r²SCAN gives Ca2Co12P7 (space group P-6) a formation energy from the elements of -0.6 eV per atom. r²SCAN gives HgZnS2 (space group R3m) a formation energy from the elements of -0.6 eV per atom.